Calculated properties

Formula & Symmetry & Case & Method & Remark & Result & measured \\
\hline
GaInO$_{3}$(0001) slab & R-3, no. 148 & 9.4-Å-thick slab & PBE+D4 & - & theoretical band gap 1.9 eV & bulk GaInO3 (β-Ga2O3 type, C2/m): band gap = 3.3 eV (approximate) \\
LaNi$_{2}$Ge$_{2}$(100) slab & I4/mmm, no. 139 & 8.3-Å-thick slab & DFT-LDA & doubtful: it includes the strain energy of another functional's geometry & surface energy 1.5 J/m2 & - \\
CaAl$_{2}$C$_{2}$(110) slab & P2/m, no. 10 & 10.0-Å-thick slab & RPBE & - & density of states within about 0.2 eV of the Fermi level 0.216 states/eV per atom & - \\
Na2NiO2 & P-3m1 & neutral Ni vacancy, 35-atom cell, from the pure elements & GGA-PBEsol & doubtful & formation energy 1.2 eV & - \\
Mg$_{4}$SnSiO$_{8}$ & F-43m, no. 216 & - & GGA-PBEsol & - & density 4.236 g/cm³; mean distance to the nearest neighbour 1.873 Å; lattice constant a 8.356 Å; mean distance from Sn to its 4 nearest neighbours 1.942 Å; mean distance from Si to its 4 nearest neighbours 1.698 Å & - \\
TaGe2 & P6222 & (0001) surface, 4.5 Å film & GGA-PBEsol & - & mean distance to the nearest neighbour 2.618 Å; distance between the film's outermost nuclei 2.533 Å; shortest distance between two atoms 2.618 Å & - \\
Al3As2Sb & I-4m2 & (100) surface, 6.3 Å film & GGA-PBEsol & - & theoretical band gap 0.0 eV & - \\
tsumoite (BiTe) & - & neutral O at an interstitial site, 36 atoms/cell & PBE+D3(BJ) & - & largest shift of a host atom 0.574 Å & - \\